First-principles data

According to r2SCAN+rVV10, the (01-15) surface of Zr4O (R-3) has a surface energy of 2.29 J m⁻².

At the r2SCAN+rVV10 level, an ordered Hg0.5Cd0.5S(001) slab (P-4m2) (remark: may be polar) shows a surface energy of 1.60 J m⁻².

At the r2SCAN level, a nickel orthotitanate(100) slab (Fd-3m) shows a surface energy of 1.49 J m⁻².

At the r2SCAN level, a Ti3Ni20B6(100) slab (Fm-3m) (spin-paired calculation) shows a surface energy of 2.75 J m⁻².

According to r2SCAN+rVV10, the (11-24) surface of YRh2Si (P63/mmc) has a surface energy of 2.05 J m⁻².

At the r2SCAN+U+rVV10 level, a strontium nickel molybdate(101) slab (I4/m) shows a surface energy of 1.41 J m⁻².

According to r2SCAN, a NdNi2Sn2(100) slab (P4/nmm) (spin-paired calculation) has a surface energy of 1.18 J m⁻².

According to r2SCAN, a Sr2LaSbO6(10-1) slab (P2_1/c) has a surface energy of 1.06 J m⁻².

According to r2SCAN, the (111) surface of LaAl12 (I4/mmm) has a surface energy of 0.94 J m⁻².

According to r2SCAN+rVV10, the (100) surface of Te17Se12 (P1) (remark: may be polar) has a surface energy of 0.26 J m⁻².

At the r2SCAN+rVV10 level, the (11-20) surface of Mg2TeSe (R3m) shows a surface energy of 0.49 J m⁻².

According to r2SCAN+rVV10, an InBi2Te(110) slab (P4/mmm) has a surface energy of 0.37 J m⁻².

At the r2SCAN+rVV10 level, a CsAlSe2(001) slab (C2/c) shows a surface energy of 0.28 J m⁻².

According to r2SCAN+rVV10, an YZrRu2(112) slab (P4/mmm) has a surface energy of 2.34 J m⁻².

According to r2SCAN, the (122) surface of Ti3Mo3B4 (Amm2) has a surface energy of 3.06 J m⁻².

According to r2SCAN, a FeIn8(PF6)7F6(10-1) slab (P1) has a surface energy of 0.09 J m⁻².

At the r2SCAN+U+rVV10 level, a Cu2ZnO4(103) slab (I4_1/amd) shows a surface energy of 1.14 J m⁻².

According to r2SCAN, a GdRu4Sn4Sb2(100) slab (I-42m) has a surface energy of 1.39 J m⁻².

At the r2SCAN+rVV10 level, the (102) surface of CdTiO3 (Pna21) shows a surface energy of 1.42 J m⁻².

At the PBEsol level, an Ir3Sn4(100) slab (Pnma) shows a surface energy of 1.00 J m⁻².

According to r2SCAN, the (110) surface of TaNb2B4 (Immm) has a surface energy of 2.90 J m⁻².

At the r2SCAN level, a LaTa3O9(011) slab (P2_1/m) shows a surface energy of 0.66 J m⁻².

According to r2SCAN, a Ti3Zn2O(221) slab (P4_132) has a surface energy of 1.93 J m⁻².

According to r2SCAN, the (150) surface of La9In4 (I4/m) has a surface energy of 0.86 J m⁻².

According to r2SCAN, an Al26BP27(110) slab (F-43m) has a surface energy of 1.03 J m⁻².

According to r2SCAN, a Ti6Ga2C(10-11) slab (P-3m1) has a surface energy of 2.13 J m⁻².

Measurements on MgO (NaCl structure, Fm-3m) find a surface energy of 1.2 J/m² ((100) face, cleavage). At the r2SCAN level, a magnesium oxide(100) slab (Pm-3m) shows a surface energy of 0.65 J m⁻².

At the r2SCAN level, an AgCuInGaTe4(102) slab (I-4) shows a surface energy of 0.35 J m⁻².

According to r2SCAN+rVV10, a Zr2Au3(001) slab (P4/nmm) has a surface energy of 1.94 J m⁻².

According to r2SCAN, a NbSn(20-23) slab (P6_3/mmc) (remark: perhaps lowered by a distortion) has a surface energy of 0.94 J m⁻².

According to r2SCAN, the (101) surface of RbK3Li12Si4O16 (I4/m) (remark: may be polar) has a surface energy of 0.74 J m⁻².

At the r2SCAN level, the (12-31) surface of Ce2Co12P7 (P-6) shows a surface energy of 1.66 J m⁻².